First-principles data

formula & symmetry & system & theory & Sn-site bond length averaged over the 6 nearest neighbours [Å] \\
\hline
Sn2S2SeTe & P21/m & - & GGA-PBEsol & 2.711 \\
Li2SnF6 & R3 & keeping the Li2PbF6 lattice & GGA-PBEsol & 1.995 \\
NiSn & C2/m & - & r²SCAN & 2.623 \\
Sn3S2Se & C2/c & - & GGA-PBEsol & 2.907 \\